Calculated properties

formula & method & decimal logarithm of the hole number density per cubic centimetre & log₁₀ solid solubility (cm⁻³) & solute supersaturation Δμ [eV] \\
\hline
InSe–GaSe mixed crystal with 10% GaSe and Cd impurities at a density of 10^17.6 cm⁻³ (growth conditions: 650 °C, anion share 0.75) & r2SCAN & 17.43 & 18.14 & -0.139 \\